Computed values

At the DD-r2SCANH with spin-orbit coupling level, Cs3Cu3P2 (R-3m) shows a calculated VBM–CBM gap of 2.15 eV. Experiment gives Mg0.5Zn0.5O (alloy) a band gap of 4.5 eV (film, metastable solid solution). According to HSE, ordered Mg$_{0.5}$Zn$_{0.5}$O (R$\bar{3}$m, rhombohedral) has a calculated VBM–CBM gap of 4.46 eV.